formula & space group & method & remark & result \\
\hline
Ru$_{3}$Nb & Pmm2 & HSE06 & doubtful: it includes the strain energy of another functional's geometry & energy of formation -0.1 eV per atom \\
CuCo$_{4}$Y$_{5}$ & P4/mmm & r2SCAN & without LO-TO splitting & top optical phonon 194 cm⁻¹ \\